Calculated properties

- beta-NaS (P63/mmc), -3% biaxial strain in the (11-20) plane: PET-MAD-S 1.6 (machine-learned potential) E(ε) − E(0) 7.041 meV per atom, average in-plane stress (σ_xx + σ_yy)/2 (tensile > 0) -1.811 GPa
- AlB₅P₆ (P6̄m2, no. 187): PBE+D3(BJ) atomic volume 16.9 Å³/atom
- Nb3W4Mo (Cmm2): PET-OMat-S (machine-learned potential) enthalpy of formation -0.02 eV atom⁻¹
- HGaO₂ (P2₁3, no. 198): MACE-MPA-0 (machine-learned potential) ΔE (vs. Pmn21 phase) 99.23 meV per atom
- SnCd₃S₂Te₂ (P4/mmm, no. 123), at p = 1 GPa: PBEsol atomic volume 24.2 Å³/atom
- CaCl₂ (R3̄m, no. 166): r2SCAN+D3(BJ)-ATM static ε_r 5.1; vs measured: CaCl2 (deformed rutile, Pnnm): static permittivity 10.5
- RhCo3 (P21/m), -1.5% biaxial strain in the (100) plane: LDA net spin moment 1.13 μ_B/atom
- CuIn2O4 (Fd-3m): MACE-MPA-0 (machine-learned potential) bulk modulus B_0 110 GPa
- InTe (P6₃/mmc, no. 194): PBE+D3(BJ) (remark: without LO-TO splitting) highest optical phonon frequency at Γ 203 cm-1
- Ga₄Te₃S (P3m1, no. 156), -1% biaxial strain parallel to (0001): PET-OMat-S+D3(BJ) (machine-learned potential) (remark: without LO-TO splitting) highest optical phonon frequency at Γ 292 cm-1
- tetragonal PbTiO3 (P4mm), -1% biaxial strain in the (001) plane: r2SCAN static ε_r 34.4; vs measured: unstrained PbTiO3 (tetragonal perovskite, P4mm): static permittivity 200 (298 K)
- WNbS₄ (P6̄m2, no. 187): vdW-DF N(E) within ~0.2 eV of E_F 0.446 states/eV per atom
- AlGaSc₂O₆ (Cm, no. 8): PBEsol unit-cell parameter a 10.99 Å, b-axis lattice constant 3.030 Å, unit cell dimension c 6.624 Å, mass density 4.406 g cm⁻³, average nearest-neighbor distance ⟨d_NN⟩ 1.933 Å, β (conventional cell) 105.2 °
- GeSi5 (Imm2): GFN1-xTB (tight binding) atomic volume 22.4 Å³/atom
- HfSrO₃ (Pnma, no. 62), +2.4% biaxial strain parallel to (001): PET-OMat-S (machine-learned potential) E(ε) − E(0) 13.64 meV per atom, average in-plane stress (σ_xx + σ_yy)/2 (tensile > 0) 6.356 GPa
- Sn₃ZrSe₈ (P3̄m1, no. 164), +1.5% biaxial strain in (0001), no Poisson relaxation: rVV10 (remark: doubtful: the gap is so narrow that the bands may be inverted) reciprocal of the direction-averaged inverse hole effective mass 0.479 m_0
- VTi₂WO₈ (C2/m, no. 12): PBE net spin moment 0.23 μ_B/atom
- SnSi₅Ge₆ (Pmm2, no. 25), -0.5% uniaxial strain parallel to [100]: GFN1-xTB (tight binding) atomic volume 23.7 Å³/atom
- MoNbS₃Se (P3m1, no. 156), +3.6% biaxial strain parallel to (0001): PBE+D3(BJ) atomic volume 19.7 Å³/atom
- MoReTe4 (P-6m2): PBE (remark: doubtful: it includes the strain energy of another functional's geometry) enthalpy of formation 0.05 eV atom⁻¹
- L11 NiCu (R-3m): r2SCAN+rVV10 DOS(E_F) 0.747 states/eV per atom, average band velocity magnitude at E_F 4.084 10⁵ m/s
- SnPbO₂, nanosheet, both in-plane lattice constants changed by +1.6%: PBE0@PBE CBM depth below vacuum 1.72 eV
- In₂SiGeO₇ (Cm, no. 8), -1.6% uniaxial strain parallel to [001]: PBEsol average electron effective mass 0.30 m_0
- rock-salt HfC: rev-vdW-DF2 (remark: without LO-TO splitting) highest optical phonon frequency at Γ 429 cm-1